Within optB88-vdW//r2SCAN+rVV10, the reaction O-H* + GeCl4 → O-GeCl3* + HCl on a-HfO₂ with an OH site density of 6.7 sites/nm² (supercell area of 1.19 nm²) (remark: not checked against measurements; one patch of a glass that a learned potential made) is found to have a reaction energy (from the separated reactants to the adsorbed products) of -0.81 eV, a reaction energy (from the separated reactants to the separated products) of -0.42 eV and a desorption energy of the gaseous product of 0.38 eV.

The reaction O-H* + Hf(OiPr)4 → O-Hf(OiPr)3* + iPrOH (Hf(OiPr)4 = tetraisopropoxohafnium) on TiN(111) surface with a full O monolayer at bulk-continuation N sites, one in three O present as O-H (supercell area of 1.62 nm²) was studied in rev-vdW-DF2//r2SCAN+rVV10 (remark: not checked against measurements), where its reaction energy (from the separated reactants to the adsorbed products) equals -2.41 eV, its reaction energy (from the separated reactants to the separated products) equals -1.26 eV and its desorption energy of the gaseous product equals 1.15 eV.